Compound; Symmetry; Case; Method; Remark; Result
La2O6VZn (11-20); R-3; 11.1 Å thin film; HSE06 hybrid DFT; doubtful: the result may have an error that comes from the set-up or the analysis; largest single-site spin moment (m_max) 0.820 μB
LaCr4Al8; C2/m; Si substituting for Al (14-fold site), 1 in 16; DFT (PBEsol); -; "unit-cell edge length a 10.23 Å; lattice constant b 8.953 Å; lattice parameter c 4.974 Å; ⟨d⟩ from the doped site to its 14 NNs 2.875 Å; relative variation of the volume per atom -0.995 %"
Ba2Pt2Au2BiAsSb2; Pm; -; r2SCAN meta-GGA; -; "electronic DOS in a window of about ±0.4 eV centered on the Fermi energy 0.331 states/eV per atom; BaPtAuBiSb–BaPtAuAsSb mixing energy (P21/m endmembers as reference) 8.837 meV atom⁻¹"
Br2INa; P6_3/mmc; point defect Te_Br, on 1 of 16 sublattice sites; HSE06 hybrid DFT; doubtful: it includes the strain energy of another functional's geometry; ΔE_sub 1.92 eV
Co3Fe5; P4/mmm; point defect Fe_Co (q = 0) (site 2 of 2), Fe-rich environment, 32 atoms per supercell; BEEF-vdW; doubtful: it includes the strain energy of another functional's geometry; formation energy E_f -0.10 eV
HfRh6Ge3P; P-6m2; Ga substituting for Ge, 1 in 9; DFT (PBEsol); -; electronic DOS in a window of about ±0.4 eV centered on the Fermi energy 0.455 states/eV per atom
Ge2LaPt2Sc (10-10); P-3m1; 15.1 Å thin film; r2SCAN meta-GGA; -; electronic DOS in a window of about ±0.2 eV centered on the Fermi energy 0.462 states/eV per atom
Mg3Zn2; C2/m; point defect Al_Zn, on 1 of 12 sublattice sites; r²SCAN+SOC; -; electronic DOS in a window of about ±0.4 eV centered on the Fermi energy 0.289 states/eV per atom
BaSrZn2; P4/mmm; point defect O_i (q = 0), 32 atoms per supercell, pure elements as reference; SOGGA11; doubtful: it includes the strain energy of another functional's geometry; formation energy E_f -3.05 eV
PdAgZn2; Fm-3m; -; TM; -; "electronic DOS in a window of about ±0.2 eV centered on the Fermi energy 0.309 states/eV per atom; ⟨v_F⟩ 11.43 10⁵ m/s"
Ag3AuPd4Zn2; Amm2; -; DFT (PBEsol); -; "speed of sound (longitudinal, polycrystalline) 4.314 km/s; isotropic aggregate V_S 2.038 km/s; elastic-constant Debye temperature T_D 276.5 K"
Cu5SnAs; P4/mmm; P substituting for As, 1 in 4; MACE-MPA-0 (machine-learned potential); doubtful: it relaxed to a cell whose proportions differ from the given one's by over 8%; ΔE_sub -0.40 eV
Au3Pd5Rh; Imm2; -; r2SCAN meta-GGA; -; mean atomic volume 15.8 Å3/atom
CdHg4S2Se3; I-4m2; -; HSE06 hybrid DFT; -; theoretical bandgap energy 0.24 eV
AlPd4Sc5; -; thin film exposing the (101) face, ~10 Å thick ({510} of the parent cubic lattice), outermost Pd replaced by Rh; HSE06 hybrid DFT; -; work function 3.57 eV
Pt2Ta (001); Cmcm; 7.1 Å thin film; HSE06 hybrid DFT; -; electronic DOS in a window of about ±0.2 eV centered on the Fermi energy 0.423 states/eV per atom
C4HfTa4V; R-3m; neutral antisite vanadium on the Hf sublattice, simulation box of 40 atoms; r²SCAN+D3(BJ)-ATM+SOC; -; electronic DOS in a window of about ±0.4 eV centered on the Fermi energy 0.366 states/eV per atom
CaLi4Sc3; Cmmm; -; r2SCAN meta-GGA; -; "isotropic aggregate V_S 3.009 km/s; elastic-constant Debye temperature T_D 348.3 K"
Ag6CaGa4; P-6m2; -; DFT (PBEsol); -; "C33 117.8 GPa; C44 18.33 GPa; Voigt-Reuss-Hill Poisson ratio ν_VRH 0.410"
As4La5P2Y; C2/m; -; DFT (PBEsol); -; theoretical bandgap energy 0.00 eV
HfS4Se2Sn3Te2; Cm; -; rev-vdW-DF2; -; formation energy per atom -0.56 eV atom⁻¹
S5Sc5Si; C2/m; -; HSE06 hybrid DFT; doubtful: it includes the strain energy of another functional's geometry; formation energy per atom -1.92 eV atom⁻¹
Co2Cu5; R-3m; (11-20) surface, 3.7 Å film; DFT-LDA; -; largest single-site spin moment (m_max) 1.862 μB
AsBaMn2P; I4mm; point defect Ge_As, on 1 of 5 sublattice sites; DFT (PBEsol); -; "spin polarization near E_F -30.28 %; total spin magnetic moment of the cell 15.11 μB; largest single-site spin moment (m_max) 1.694 μB"
F8NiY2 (001); C2/m; 8.6 Å thin film; r2SCAN meta-GGA; -; electron affinity χ 2.61 eV
GaNTi2; R3m; -; r2SCAN meta-GGA; -; "electronic DOS in a window of about ±0.2 eV centered on the Fermi energy 0.444 states/eV per atom; ⟨v_F⟩ 3.610 10⁵ m/s"
BaSSe; Cmcm; -; rVV10; without LO-TO splitting; highest phonon wavenumber at q = 0 (without LO–TO splitting) 344 cm-1
Cr5Ir; P4/mmm; (110) surface, 4.0 Å film; PBEsol+SOC; doubtful; net spin moment 0.26 Bohr magnetons per atom
wurtzite-derived magnesium germanium nitride; -; point defect Ta_Ge, on 1 of 8 sublattice sites; r2SCAN meta-GGA; -; "unit-cell edge length a 5.593 Å; lattice constant b 6.604 Å; lattice parameter c 5.200 Å; ⟨d⟩ from the doped site to its 4 NNs 1.989 Å; relative variation of the volume per atom 2.301 %"
Sb4Se3Te3; Cm; -; r²SCAN+D3(BJ); -; mean atomic volume 30.0 Å3/atom
RhTi3 (001); Cmcm; 13.1 Å thin film; DFT (PBEsol); -; specific surface energy 2.23 J/m²
ScZrPSe; R3m; neutral Se interstitial, 52-atom cell, from the pure elements; DFT-LDA; doubtful: it includes the strain energy of another functional's geometry; formation energy E_f 2.13 eV